DFT results

methylated a-SiO2 (SiOCH model) with 2.8 Si-CH3 and 1.4 OH per nm², reaction O-[C5H15N2Si]* + Ru(EtCp)2 → O-Ru(EtCp)* + [C5H15N2Si]EtCp (Ru(EtCp)2 = bis(ethylcyclopentadienyl)ruthenium) at a full inhibitor layer of tris(dimethylamino)(methyl)silane (bound by SiMe(NMe2)3 + H* → SiC5H15N2* + C2H7N; 0.7 per nm²), 1.45 nm² periodic slab, gas held at 10 Pa / transition-state theory on HSE06-D3(BJ)//r2SCAN+rVV10 (remark: not checked against measurements; from a constrained structure, not a true saddle; one patch of a glass that a learned potential made; the slab may have a lower form; with estimated vibrations) / log10 of the rate constant of the reaction from the adsorbed state in s⁻¹ (250 °C): -29.4